Computed values

(100)-oriented tetragonal Pd2SrSb2 surface [P4/nmm], film thickness 13.9 Å | r2SCAN meta-GGA | density of states within about 0.2 eV of the Fermi level 0.450 states/eV per atom
(100)-oriented tetragonal MoW6 surface [I4/mmm], film thickness 6.3 Å | r2SCAN meta-GGA (remark: doubtful: the cells may differ in a second way, such as a distortion that only some of them made, so their differences needn't come from the stated change) | density of states within about 0.2 eV of the Fermi level 1.086 states/eV per atom
(001)-oriented rocksalt TaC surface, film thickness 8.9 Å | rev-vdW-DF2 | density of states within about 0.2 eV of the Fermi level 0.309 states/eV per atom
(10-10)-oriented trigonal AgCo surface [P-3m1], film thickness 9.3 Å | DFT (PBEsol) | density of states within about 0.2 eV of the Fermi level 0.810 states/eV per atom | spin polarisation near the Fermi level -59.99 % | largest spin moment on one atom 1.758 μB
YPdAuIn [F-43m], (110) surface, 4.8 Å film | HSE06 hybrid DFT (remark: doubtful) | density of states within about 0.2 eV of the Fermi level 0.476 states/eV per atom
Sr5CaZn4 [P4/mmm] | rev-vdW-DF2 | density of states within about 0.2 eV of the Fermi level 0.808 states/eV per atom
monoclinic AuFeLa3 [C2/m] | r2SCAN meta-GGA | density of states within about 0.2 eV of the Fermi level 0.915 states/eV per atom | spin polarisation near the Fermi level -13.51 % | largest spin moment on one atom 2.467 μB
(0001)-oriented rhombohedral Pd6Ca2Si surface [R-3m], film thickness 20.2 Å | HISS | density of states within about 0.2 eV of the Fermi level 0.263 states/eV per atom
(11-20)-oriented rhombohedral Cu3AgCo3 surface [R3m], film thickness 6.4 Å | DFT (PBEsol) | density of states within about 0.2 eV of the Fermi level 0.732 states/eV per atom | largest spin moment on one atom 1.860 μB
(100)-oriented tetragonal InPd2BaGe surface [P4/nmm], film thickness 9.0 Å | WC (remark: doubtful) | density of states within about 0.2 eV of the Fermi level 0.741 states/eV per atom
(001)-oriented tetragonal MoTa2 surface [P4/nmm], film thickness 9.8 Å | DFT (PBEsol) | density of states within about 0.2 eV of the Fermi level 1.120 states/eV per atom
Ni4Pd4Rh, film, in (100) orientation,, around 8 Å in thickness, indices relative to the ordered structure's axes, outermost Ni exchanged for Au | DFT (PBEsol) | density of states within about 0.2 eV of the Fermi level 1.256 states/eV per atom | spin polarisation near the Fermi level -53.10 % | largest spin moment on one atom 0.911 μB
Co2Se3, film, in (0001) orientation,, ≈10 Å thick, Co → Mn substitution at the outermost Co sites | r2SCAN meta-GGA (remark: doubtful: the cells may differ in a second way, such as a distortion that only some of them made, so their differences needn't come from the stated change) | density of states within about 0.2 eV of the Fermi level 0.292 states/eV per atom
(10-10)-oriented hexagonal Al2Ir surface [P-62m], film thickness 6.1 Å | r2SCAN meta-GGA (remark: doubtful) | density of states within about 0.2 eV of the Fermi level 0.438 states/eV per atom
(001)-oriented orthorhombic CuRhCa3 surface [Pmmn], film thickness 12.9 Å | r2SCAN+SOC | density of states within about 0.2 eV of the Fermi level 0.372 states/eV per atom
Ru2WV3, film, in (010) orientation,, parent-cubic {110} orientation, thickness of about 13 Å, with replacement of the outermost ruthenium by cobalt | HSEsol | density of states within about 0.2 eV of the Fermi level 0.374 states/eV per atom
(110)-oriented orthorhombic AlTi3O surface [Cmcm], film thickness 5.8 Å | DFT (PBEsol) | density of states within about 0.2 eV of the Fermi level 1.092 states/eV per atom
(100)-oriented tetragonal Al2Mo2Ti surface [P4/mbm], film thickness 13.5 Å | HSE06 hybrid DFT | density of states within about 0.2 eV of the Fermi level 0.342 states/eV per atom
(001)-oriented orthorhombic NiRuSi surface [Pnma], film thickness 10.4 Å | r2SCAN meta-GGA | density of states within about 0.2 eV of the Fermi level 0.889 states/eV per atom
NiS2, (100) film, about 9 Å thick | r2SCAN meta-GGA | density of states within about 0.2 eV of the Fermi level 0.734 states/eV per atom
TiHf2NbC4 [R3m], (11-20) surface, 8.0 Å film | HSE06 hybrid DFT | density of states within about 0.2 eV of the Fermi level 0.201 states/eV per atom
Mg3PtPd2 [P4/mmm], (101) surface, 11.5 Å film | MS-B86bl | density of states within about 0.2 eV of the Fermi level 0.305 states/eV per atom
(110)-oriented tetragonal Al5Ni2RhRu2 surface [P4mm], film thickness 4.2 Å | DFT (PBEsol) | density of states within about 0.2 eV of the Fermi level 0.927 states/eV per atom
rhombohedral NbZrHf2N3 [R3m] | BEEF-vdW | density of states within about 0.2 eV of the Fermi level 0.486 states/eV per atom
BaCa2Mg [P4mm], (110) surface, 5.8 Å film | HSE06 hybrid DFT (remark: doubtful) | density of states within about 0.2 eV of the Fermi level 0.933 states/eV per atom
tetragonal SnPd5Te2 [I4/mmm], atomically thin sheet, 1L | TASK | density of states within about 0.2 eV of the Fermi level 0.384 states/eV per atom
(110)-oriented tetragonal Ag2V3 surface [I4/mmm], film thickness 6.4 Å | HSE06 hybrid DFT | density of states within about 0.2 eV of the Fermi level 0.478 states/eV per atom
tetragonal ZnSc2Mg [P4/mmm] | optB86b-vdW | density of states within about 0.2 eV of the Fermi level 1.069 states/eV per atom
Ru2IrO6, (0001) film, about 8 Å thick ({111} on the underlying cubic axes), with Se for the outermost O | rVV10 | density of states within about 0.2 eV of the Fermi level 0.511 states/eV per atom | spin polarisation near the Fermi level -70.46 % | largest spin moment on one atom 1.228 μB
(100)-oriented tetragonal Sn2Ir2Ba surface [I4/mmm], film thickness 8.9 Å | BEEF-vdW | density of states within about 0.2 eV of the Fermi level 0.559 states/eV per atom
(11-20)-oriented rhombohedral Sn6AuNi3 surface [R-3m], film thickness 6.4 Å | r2SCAN+rVV10 | density of states within about 0.2 eV of the Fermi level 0.569 states/eV per atom
(101)-oriented tetragonal In2Ni4Sr surface [I4/mcm], film thickness 11.0 Å | HSE06 hybrid DFT | density of states within about 0.2 eV of the Fermi level 0.488 states/eV per atom